Simulation summary

We ran r2SCAN meta-GGA on Ni6Ho3Si2 [No. 229] and found that its colour CIELAB (L*) is 85, its colour CIELAB (a*) is -5, its colour CIELAB (b*) is 15 and its colour CIELAB (C*) is 16. We ran r2SCAN meta-GGA on Ag8SeS2 [No. 12] and found that its colour CIELAB (L*) is 67, its colour CIELAB (a*) is 1, its colour CIELAB (b*) is 4 and its colour CIELAB (C*) is 4.